Computed values

According to r²SCAN, a pair of hydrogen interstitials in Mo (molybdenum) in Im-3m (supercell with 108 lattice sites) (remark: not checked against measurements; only an order of magnitude, with no vibrational entropy) has a base-10 logarithm of the mass-action constant for pair formation at 100 °C (dilute solution, concentrations per host atom) of 0.2 and a base-10 logarithm of the mass-action constant for pair formation at 400 °C (dilute solution, concentrations per host atom) of 0.2. According to RPBE on rescaled r²SCAN geometries, interstitial O paired with Ti substituting for Ru in Ru (ruthenium) in P6_3/mmc (supercell with 96 lattice sites) (remark: not checked against measurements; only an order of magnitude, with no vibrational entropy) has a base-10 logarithm of the mass-action constant for pair formation at 100 °C (dilute solution, concentrations per host atom) of 13.7 and a base-10 logarithm of the mass-action constant for pair formation at 400 °C (dilute solution, concentrations per host atom) of 7.9. According to PBEsol on rescaled r²SCAN geometries, interstitial H paired with Ti substituting for Rh in Rh (rhodium) in Fm-3m (supercell with 108 lattice sites) (remark: not checked against measurements; only an order of magnitude, with no vibrational entropy) has a base-10 logarithm of the mass-action constant for pair formation at 100 °C (dilute solution, concentrations per host atom) of 2.0 and a base-10 logarithm of the mass-action constant for pair formation at 400 °C (dilute solution, concentrations per host atom) of 1.8. At the r²SCAN level, the F-O pair (F off-centre on a vacant Ir site and O off-centre on a vacant Ir site) in Ir in Fm-3m (108-site supercell) (remark: not checked against measurements; may include binding to the vacancies beside the guests; the two sharing one site, which wasn't tried, may be lower; the interaction reaches far, so further shells and periodic images may matter; only an order of magnitude, with no vibrational entropy) shows a base-10 logarithm of the mass-action constant for pair formation at 100 °C (dilute solution, concentrations per host atom) of 20.0 and a base-10 logarithm of the mass-action constant for pair formation at 400 °C (dilute solution, concentrations per host atom) of 11.1. At the RPBE on rescaled r²SCAN geometries level, the V-C pair (V on Cu's site and interstitial C) in Cu in Fm-3m (108-site supercell) (remark: not checked against measurements; only an order of magnitude, with no vibrational entropy) shows a base-10 logarithm of the mass-action constant for pair formation at 100 °C (dilute solution, concentrations per host atom) of 15.2 and a base-10 logarithm of the mass-action constant for pair formation at 400 °C (dilute solution, concentrations per host atom) of 8.8.